According to WC, HgSb$_{2}$Se$_{2}$Cl$_{2}$ (C2/m) has a theoretical lowest direct bandgap of 1.007 eV.